Task: estimate the optB88-vdW//rev-vdW-DF2 result for the reaction Ru(Me-amd)2(CO)2* → Ru(CH3NC(CH3)NCH2)(Me-amd)(CO)2* + H* on Ru(0001) precovered with 5.0 H per nm² (1.59 nm² cell, Me-amd: N,N'-dimethylacetamidinate) (remark: the same calculation in rev-vdW-DF2 missed its lab check on clean surfaces' barriers; the search may have missed a lower arrangement of the layer).
Answer: activation barrier from the adsorbed reactant 0.79 eV, energy of the transition state relative to the gas-phase reactant -2.70 eV and energy of the transition state less that on the clean surface, both relative to the gas 0.05 eV

Task: estimate the optB88-vdW//rev-vdW-DF2 result for the reaction CH3CH2CH2* → CH3CHCH2* + H* on Rh(111) (remark: the same calculation in rev-vdW-DF2 missed its lab check).
Answer: activation barrier from the adsorbed reactant 0.37 eV

Task: estimate the optB88-vdW//rev-vdW-DF2 result for SiF3N(CH3)2* → N(CH3)2* + SiF3* on Si-terminated RhSi(011) (MnP-type, b < a < c) (remark: the same calculation in rev-vdW-DF2 missed its lab check).
Answer: activation barrier from the adsorbed reactant 0.23 eV and energy of the transition state relative to the gas-phase reactant -0.73 eV

Q: What does rev-vdW-DF2 give for the reaction Mo(CH2CHCH2)Cp(CO)2* → Mo(CH2CHCH)Cp(CO)2* + H* on Mo(110) precovered with 4.6 H per nm² (1.75 nm² cell) (remark: this method missed its lab check on clean surfaces' barriers; a bond is so stretched that an adsorbate may be little more than its pieces; an adsorbed state may be short-lived)?
A: The activation barrier from the adsorbed reactant is 0.55 eV.